Simulation summary

Q: What does r2SCAN ΔSCF on r2SCAN+rVV10 geometries give for a surface O atom (bonded to 3 Ti; 0.2 Å below the adsorbate-free surface's top heavy atom) beside the adsorbed product of the step O-H* + AlMe3 → O-AlMe2* + CH4 on (111) face of TiN with a full O adlayer, one-third H-capped, occupying the positions of the missing next N layer (adsorption density 1.08 nm⁻²) (remark: its lab check passed, but had no case like this; an idealized termination; the product may have lower forms)?
A: The E_B(O 1s) (E_F = 0, calibrated to one experimental line) is 530.10 eV.

Q: What does HSE06 ΔSCF on r2SCAN+rVV10 geometries give for a surface O atom (bonded to 2 Hf, and to Ga of the adsorbate; level with the adsorbate-free surface's top heavy atom) beside intact adsorbed GaEt3 on bare monoclinic HfO2(001) (coverage 0.95 per nm²) (remark: its lab check passed, but had no case like this; the surface is metastable, as it has a lower form)?
A: The E_B(O 1s) (adsorbate-free surface E_vac = 0, calibrated to one experimental line) is 535.65 eV and the XPS chemical shift of O 1s from the substrate component is -0.40 eV.

Q: What does PBEsol ΔSCF on r2SCAN+rVV10 geometries give for a surface O atom (bonded to 2 H and Zn; donating an H bond to O; 0.6 Å above the adsorbate-free surface's top heavy atom) beside intact adsorbed acetylacetone (enol) on hydroxylated wz-ZnO(0001) (5.6 μ-OH nm⁻²) (adsorption density 0.92 nm⁻²) (remark: the slab has an unscreened polarization field; the slab's own field lowers the top's lines by roughly 0.2 eV against the substrate's; at best metastable, as a reacted form is lower; a bond of the surface opens)?
A: The E_B(O 1s) (adsorbate-free surface E_vac = 0, calibrated to one experimental line) is 536.37 eV and the XPS chemical shift of O 1s from the substrate component is 2.84 eV.

Task: estimate the r2SCAN ΔSCF on r2SCAN+rVV10 geometries result for a surface O atom (bonded to Ga, and to Si of the adsorbate; 0.3 Å above the adsorbate-free surface's top heavy atom) beside reacted SiHCl3 (split into Cl2HSi (on Ga and O) and Cl (on Ga)) on beta-Ga2O3 (010) (clean surface) (adsorption density 0.73 nm⁻²) (remark: its lab check passed, but had no case like this; the surface is metastable, as it has a lower form; other products may be lower).
Answer: E_B(O 1s) (adsorbate-free surface E_vac = 0, calibrated to one experimental line) 538.00 eV, XPS chemical shift of O 1s from the substrate component 1.66 eV, O 1s initial-state shift vs. the substrate line 1.32 eV and final-state component of the O 1s CLS (referenced to the substrate line) 0.34 eV

Q: What does PBEsol ΔSCF on r2SCAN+rVV10 geometries give for an O atom (bonded to C and Si; one of 2 alike) of intact adsorbed (3-aminopropyl)triethoxysilane on a-Al2O3 (7.2 OH/nm²) (adsorption density 0.45 nm⁻²) (remark: its lab check passed, but had no case like this; one small patch, and a learned potential made the glass; the surface is metastable, as it has a lower form)?
A: The E_B(O 1s) (adsorbate-free surface E_vac = 0, calibrated to one experimental line) is 537.37 eV and the XPS chemical shift of O 1s from the substrate component is 1.33 eV.

Q: What does PBEsol ΔSCF on r2SCAN+rVV10 geometries give for a surface O atom (bonded to Si, and to V of the adsorbate; 0.1 Å above the adsorbate-free surface's top heavy atom) beside the adsorbed product of the step O-H* + VOCl3 → O-VCl3(OH)* on α-cristobalite SiO2(101) with 4.9 single silanols per nm² (coverage 0.61 per nm²) (remark: its lab check passed, but had no case like this; the product may have lower forms)?
A: The E_B(O 1s) (adsorbate-free surface E_vac = 0, calibrated to one experimental line) is 537.58 eV and the XPS chemical shift of O 1s from the substrate component is -0.36 eV.

Q: What does PBEsol ΔSCF on r2SCAN+rVV10 geometries give for a surface O atom (bonded to 3 In, and to Si of the adsorbate; 0.3 Å below the adsorbate-free surface's top heavy atom) beside the adsorbed product of the step O-H* + Si2Cl6 → O-Si(SiCl3)Cl2* + HCl (SiCl3 = trichlorosilyl) on (111) facet of In2O3 in the bixbyite structure, hydroxylated to 3.4 bridging OH per nm² (adsorption density 0.56 nm⁻²) (remark: its lab check passed, but had no case like this; the product may have lower forms)?
A: The E_B(O 1s) (adsorbate-free surface E_vac = 0, calibrated to one experimental line) is 535.27 eV and the XPS chemical shift of O 1s from the substrate component is 1.22 eV.